DFT results

According to PBE+D3, a sheet of GeC (-0.8% uniaxial strain along a shortest lattice vector) has a softest optical mode frequency at q = 0 (negative if unstable) of 296.6 cm-1. At the PBE level, Na2MnNiO4 in I-4m2 (-0.8% biaxial strain in the (100) plane) shows a calculated E$_g$ of 0.00 eV. At the MACE-MPA-0 (machine-learned potential) level, ordered PbS$_{0.5}$Se$_{0.5}$ in R$\bar{3}$m (+3% shear, axes [1$\bar{1}$00] and [0001]) (remark: without LO-TO splitting) shows a highest Γ-point phonon frequency of 184 cm-1. According to PBEsol, WGeSi in I4mm (ε$_{biax}$ = +0.75% in the (100) plane) has an average volume per atom of 14.3 Å^3/atom. At the SevenNet-l3i5 (machine-learned potential) level, SnSi$_5$C$_6$ in P3m1 (under uniaxial strain of -4.5% in the [0001] direction) shows an energy relative to the unstrained structure of 29.73 meV atom⁻¹ and a uniaxial stress (tension positive) of -18.68 GPa. According to PBEsol, AsTe in P6$_3$/mmc (initially wurtzite) has an average volume per atom of 30.7 Å^3/atom. According to PBEsol, ZrSiC$_2$ in R3m has an orientationally averaged effective hole mass (harmonic average) of 0.771 m0. According to PBE, a sheet of W2MoS5Se (+1% uniaxial strain along a shortest lattice vector, other dimensions held) (remark: doubtful) has a CBM depth below vacuum of 4.12 eV. According to PBEsol, ordered CuGa$_{0.5}$In$_{0.5}$O$_2$ in P$\bar{3}$m1 (remark: doubtful) has a static ε$_r$ of 10.1. According to LDA, La$_2$AuCoSb$_4$ in P$\bar{4}$m2 (ε$_{biax}$ = +1.5% in the (001) plane) has a magnetic moment per atom of 0.19 μB/atom. At the LDA level, ordered In$_{0.5}$Ga$_{0.375}$Sc$_{0.125}$N in Pm shows an electron band mass of 0.09 m0. At the SevenNet-0 (machine-learned potential) level, Na$_5$FBr$_4$ in I4/mmm shows a G$_{VRH}$ of 9.71 GPa, an E$_{Hill}$ of 25.58 GPa, a stiffness matrix element C11 of 31.62 GPa, a stiffness matrix element C12 of 21.37 GPa, a stiffness matrix element C13 of 13.56 GPa and a stiffness matrix element C33 of 49.82 GPa. According to PBE, TiPtSi$_2$ in Pmn2$_1$ (ε$_{biax}$ = -2% in the (100) plane) has a longest Ti bond length in the first coordination shell of 3.068 Å and a strain perpendicular to the (100) plane of 2.311 %. At the PBE level, HfNb$_3$O$_8$ in C2/m shows an average volume per atom of 12.2 Å^3/atom. At the PBEsol level, a two-dimensional crystal of H$_2$CdO$_2$ (biaxial in-plane strain ε = -2%) shows a CBM depth below vacuum of 2.02 eV. According to GFN1-xTB (tight binding), ordered Sn$_{0.125}$Ge$_{0.875}$ in Amm2 (+2% [100] uniaxial strain, lateral dimensions fixed) has an electronic density of states near the Fermi level (within about 0.2 eV) of 0.035 states/eV per atom, an energy relative to the unstrained structure of 3.311 meV atom⁻¹ and a uniaxial stress (tension positive) of 2.002 GPa.